DFT results

r2SCAN+rVV10 predicts that LaThN2I (P2_1/m) has an elastic modulus c11 of 64.1 GPa, an elastic modulus c12 of 25.8 GPa, an elastic modulus c13 of 35.6 GPa, an elastic modulus c22 of 116 GPa, an elastic modulus c23 of 47.6 GPa and an elastic modulus c33 of 107 GPa.
r2SCAN+U gives Ca2Ta2VO8 (C2/c) an elastic modulus c11 of 156 GPa, an elastic modulus c12 of 104 GPa, an elastic modulus c13 of 81.0 GPa, an elastic modulus c22 of 202 GPa, an elastic modulus c23 of 112 GPa and an elastic modulus c33 of 264 GPa.
r2SCAN+rVV10 gives TiSbTe4 (C2/m) an elastic modulus c46 of -5.1 GPa.
r2SCAN+rVV10 predicts that BGSe (Pc) has an elastic modulus c46 of 0.1 GPa.
r2SCAN+rVV10 predicts that Nb2NiSe6 (C2/m) has an elastic modulus c44 of 20.1 GPa, an elastic modulus c55 of 13.3 GPa, an elastic modulus c66 of 9.6 GPa, an elastic modulus c15 of 3.9 GPa, an elastic modulus c25 of 2.0 GPa and an elastic modulus c35 of 11.3 GPa.
r²SCAN predicts that Li4TaO4 (I4/m) has an elastic modulus c16 of -9.2 GPa.
r²SCAN predicts that Ca3Zn2Ge2 (C2/m) has an elastic modulus c46 of 2.6 GPa.
r²SCAN gives ZrNi2ZnAl4 (I4/mmm) an elastic modulus c11 of 241 GPa, an elastic modulus c12 of 63.3 GPa, an elastic modulus c13 of 82.4 GPa, an elastic modulus c33 of 227 GPa, an elastic modulus c44 of 95.6 GPa and an elastic modulus c66 of 87.6 GPa.
r²SCAN predicts that Y4Pd3Sn (Pmm2) has an elastic modulus c44 of 32.3 GPa, an elastic modulus c55 of 17.8 GPa and an elastic modulus c66 of 41.4 GPa.
r²SCAN gives CaIn5O8 (F-43m) an elastic modulus c11 of 177 GPa, an elastic modulus c12 of 120 GPa and an elastic modulus c44 of 53.0 GPa.
r²SCAN gives TiW (Pmmn) an elastic modulus c44 of 84.4 GPa, an elastic modulus c55 of 65.1 GPa and an elastic modulus c66 of 55.3 GPa.
r²SCAN predicts that Mn3B4 (Immm) has an elastic modulus c44 of 177 GPa, an elastic modulus c55 of 198 GPa and an elastic modulus c66 of 186 GPa.
r²SCAN gives Ru2FeSi (Fm-3m) an elastic modulus c11 of 444 GPa, an elastic modulus c12 of 183 GPa and an elastic modulus c44 of 142 GPa.
r2SCAN+rVV10 predicts that C12H24Si3 (Fdd2) has an elastic modulus c44 of 5.9 GPa, an elastic modulus c55 of 5.1 GPa and an elastic modulus c66 of 4.4 GPa.
r2SCAN+rVV10 gives Ba6RhIr (C2/m) an elastic modulus c44 of 5.9 GPa, an elastic modulus c55 of 13.9 GPa, an elastic modulus c66 of 6.3 GPa, an elastic modulus c15 of -3.0 GPa, an elastic modulus c25 of 0.1 GPa and an elastic modulus c35 of -0.6 GPa.
r²SCAN predicts that FeBON (Pmc2_1) has an elastic modulus c44 of 133 GPa, an elastic modulus c55 of 110 GPa and an elastic modulus c66 of 111 GPa.
r²SCAN gives KAgHfS3 (P2_1/m) an elastic modulus c44 of 28.1 GPa, an elastic modulus c55 of 22.3 GPa, an elastic modulus c66 of 23.1 GPa, an elastic modulus c15 of -2.5 GPa, an elastic modulus c25 of 4.6 GPa and an elastic modulus c35 of 19.4 GPa.
r²SCAN predicts that Sr2ErRuO6 (P2_1/c) has an elastic modulus c46 of 3.9 GPa.
r2SCAN+rVV10 predicts that C6H18Cl4P2Si (P21/c) has an elastic modulus c46 of -0.1 GPa.
r²SCAN gives La2Ag2Ga3 (C2/m) an elastic modulus c44 of 27.7 GPa, an elastic modulus c55 of 23.4 GPa, an elastic modulus c66 of 38.8 GPa, an elastic modulus c15 of 5.5 GPa, an elastic modulus c25 of -8.0 GPa and an elastic modulus c35 of -19.2 GPa.
r2SCAN+rVV10 gives C9H15BN8 (P-1) an elastic modulus c45 of -0.5 GPa, an elastic modulus c46 of 1.5 GPa and an elastic modulus c56 of -1.2 GPa.
r²SCAN gives Fe3GeC (C2/c) an elastic modulus c11 of 258 GPa, an elastic modulus c12 of 118 GPa, an elastic modulus c13 of 103 GPa, an elastic modulus c22 of 246 GPa, an elastic modulus c23 of 98.2 GPa and an elastic modulus c33 of 237 GPa.
r²SCAN gives LaYZr2O7 (Imma) an elastic modulus c44 of 90.8 GPa, an elastic modulus c55 of 92.0 GPa and an elastic modulus c66 of 94.5 GPa.
r²SCAN predicts that Sr2Pd2In3 (C2/m) has an elastic modulus c46 of 0.9 GPa.